Simulation summary

[r2SCAN+rVV10] AlN(10-10), with one OH on each top Al and one H on each top N, after adsorbing 8.6 HCl per nm², periodic surface cell, 0.93 nm² in area (remark: a rebuilt layer, which a real surface needn't reach; the starting surface has a lower form): N_broken (back bonds, per cell) = 6
[r2SCAN+rVV10] aminated monoclinic HfO2(001), with 3.8 bridging NH2 and 3.8 bridging OH per nm², after adsorbing 5.7 HF per nm², 1.05 nm² cell (remark: a rebuilt layer, which a real surface needn't reach; the starting surface has a lower form): N_broken (back bonds, per cell) = 8
[r2SCAN+rVV10] initially bare Al(111), after adsorbing 3.6 I per nm², 0.83 nm² cell: N_broken (back bonds, per cell) = 0.0
[r2SCAN+rVV10] hydroxylated β-Ga2O3(010), with 5.8 terminal OH and 5.8 bridging OH per nm², after adsorbing 4.4 HF per nm², 1.37 nm² cell: N_broken (back bonds, per cell) = 0.0
[r2SCAN+rVV10] diamond(100)(2×1) + 19.8 H/nm², adsorbed on the bare symmetric-dimer surface, periodic surface cell, 1.01 nm² in area (remark: a rebuilt layer, which a real surface needn't reach; r2SCAN+rVV10's magnetism here may be an artefact): N_broken (back bonds, per cell) = 2
[r2SCAN+rVV10] Cl/InP(110) with 2.7 Cl atoms nm⁻² adsorbed on the originally clean surface, periodic surface cell, 1.47 nm² in area (remark: a rebuilt layer, which a real surface needn't reach): N_broken (back bonds, per cell) = 2
[r2SCAN+rVV10] Si(100)-(2×1) slab with one H per dimer atom, after 0.8 HCl molecules per nm² are adsorbed, periodic surface cell, 1.18 nm² in area (remark: a rebuilt layer, which a real surface needn't reach): N_broken (back bonds, per cell) = 1
[r2SCAN+rVV10] Si0.5Ge0.5(100), with OH on each dimer's Si and H on its Ge, on alternate sides of the row, after replacing 2.4 OH per nm² by F, periodic surface cell, 1.23 nm² in area (remark: one random arrangement of the alloy): N_broken (back bonds, per cell) = 0.0
[r2SCAN+rVV10] initially bare Ir(111), after adsorbing 3.9 F per nm², 0.76 nm² cell: N_broken (back bonds, per cell) = 0.0
[r2SCAN+rVV10] initially bare β-Si3N4(10-10), after replacing 0.8 N per nm² by 3 F each, 1.32 nm² cell (remark: a rebuilt layer, which a real surface needn't reach): N_broken (back bonds, per cell) = 2
[r2SCAN+rVV10] OH-covered bixbyite-type In2O3(111) with 3.4 nm⁻² bridge-bonded OH, after one-for-one F-for-OH exchange of 1.1 OH nm⁻², periodic surface cell, 1.78 nm² in area: N_broken (back bonds, per cell) = 0.0
[r2SCAN+rVV10] initially bare Ru(10-10), after adsorbing 2.2 O per nm², 0.92 nm² cell (remark: r2SCAN+rVV10's magnetism here may be an artefact): N_broken (back bonds, per cell) = 0.0
[r2SCAN+rVV10] GaN(0001) with 75% of the surface Ga atoms terminated by OH and 25% by H2O, after adsorption of 5.7 HF/nm², periodic surface cell, 1.05 nm² in area (remark: a rebuilt layer, which a real surface needn't reach; the polar slab has an unscreened field; the starting surface has a lower form): N_broken (back bonds, per cell) = 4
[r2SCAN+rVV10] HF-adsorbed GaAs(110) (surface density 6.7 HF nm⁻², no preadsorbed species), periodic surface cell, 1.35 nm² in area: N_broken (back bonds, per cell) = 0.0
[r2SCAN+rVV10] initially bare anatase TiO2(101), after adsorbing 2.6 HF per nm², 1.16 nm² cell: N_broken (back bonds, per cell) = 0.0
[r2SCAN+rVV10] rearranged form of bare C54-TiSi2(001), after adsorbing 3.8 Cl per nm², periodic surface cell, 1.57 nm² in area (remark: a rebuilt layer, which a real surface needn't reach): N_broken (back bonds, per cell) = 13
[r2SCAN+rVV10] HCl/wz-ZnO(10-10) adsorption system (3.0 molecules nm⁻², initially bare surface), periodic surface cell, 1.34 nm² in area: N_broken (back bonds, per cell) = 0.0
[r2SCAN+rVV10] F-substituted, OH-terminated amorphous Al2O3 (rearranged, 5.4 OH nm⁻² replaced), periodic surface cell, 1.11 nm² in area (remark: a rebuilt layer, which a real surface needn't reach; one patch of a glass that a learned potential made): N_broken (back bonds, per cell) = 1
[r2SCAN+rVV10] rearranged hydroxylated hexagonal La2O3(0001) surface with OH groups, after substitution of Cl for 5.0 OH per nm², periodic surface cell, 1.20 nm² in area (remark: a rebuilt layer, which a real surface needn't reach): N_broken (back bonds, per cell) = 2
[r2SCAN+rVV10] Cu(110) surface carrying 11.2 adsorbed sulfur atoms per nm², with no termination before adsorption, periodic surface cell, 0.72 nm² in area (remark: a rebuilt layer, which a real surface needn't reach): N_broken (back bonds, per cell) = 22
[r2SCAN+rVV10] HF/hydroxylated m-ZrO2(-111), θ(HF) = 3.0 nm⁻², bridging OH before adsorption 4.5 nm⁻², periodic surface cell, 1.33 nm² in area (remark: a rebuilt layer, which a real surface needn't reach): N_broken (back bonds, per cell) = 3
[r2SCAN+rVV10] OH-terminated α-cristobalite SiO2(101) (4.9 single Si-OH per nm²) after uptake of 0.6 HF per nm², periodic surface cell, 1.63 nm² in area: N_broken (back bonds, per cell) = 0.0
[r2SCAN+rVV10] partially I-substituted Ge(111):H (one H per top Ge atom, 0.8 H nm⁻² exchanged for I), periodic surface cell, 1.25 nm² in area: N_broken (back bonds, per cell) = 0.0
[r2SCAN+rVV10] initially bare NiSi(010), in the setting Pnma, whose b is the shortest axis, after adsorbing 3.5 F per nm², 1.13 nm² cell (remark: the starting surface has a lower form): N_broken (back bonds, per cell) = 0.0
[r2SCAN+rVV10] N/NiAl(110) with 8.7 N atoms nm⁻² adsorbed on the originally clean surface, periodic surface cell, 0.92 nm² in area (remark: a rebuilt layer, which a real surface needn't reach; r2SCAN+rVV10's magnetism here may be an artefact; this coverage is unstable against its neighbours, or a lower structure was missed): N_broken (back bonds, per cell) = 21
[r2SCAN+rVV10] monolayer MoS2 with 8.6 S atoms per nm² each replaced by 2 O, periodic surface cell, 1.40 nm² in area (remark: a rebuilt layer, which a real surface needn't reach): N_broken (back bonds, per cell) = 6
[r2SCAN+rVV10] Ni(100) surface carrying 16.7 adsorbed sulfur atoms per nm², with no termination before adsorption, periodic surface cell, 0.96 nm² in area (remark: a rebuilt layer, which a real surface needn't reach; its electronic state is in doubt): N_broken (back bonds, per cell) = 62
[r2SCAN+rVV10] 4H-SiC(0001), with one H on each top Si atom, after adsorbing 6.1 O per nm², periodic surface cell, 0.98 nm² in area (remark: a rebuilt layer, which a real surface needn't reach; on the hexagonally stacked one of this polytype's two terraces; this coverage is unstable against its neighbours, or a lower structure was missed): N_broken (back bonds, per cell) = 50
[r2SCAN+rVV10] Ag(111) surface carrying 3.5 adsorbed iodine atoms per nm², with no termination before adsorption, periodic surface cell, 0.86 nm² in area: N_broken (back bonds, per cell) = 0.0
[r2SCAN+rVV10] F/RuAl(110) with 8.0 F atoms nm⁻² adsorbed on the originally clean surface, periodic surface cell, 1.00 nm² in area (remark: a rebuilt layer, which a real surface needn't reach; r2SCAN+rVV10's magnetism here may be an artefact): N_broken (back bonds, per cell) = 28
[r2SCAN+rVV10] Mo(100) surface carrying 2.5 adsorbed fluorine atoms per nm², with no termination before adsorption, periodic surface cell, 0.79 nm² in area (remark: a rebuilt layer, which a real surface needn't reach; r2SCAN+rVV10's magnetism here may be an artefact): N_broken (back bonds, per cell) = 3
[r2SCAN+rVV10] initially clean NiO(100) with 5.8 nm⁻² of O replaced, each by 2 Cl, periodic surface cell, 1.38 nm² in area (remark: a rebuilt layer, which a real surface needn't reach): N_broken (back bonds, per cell) = 7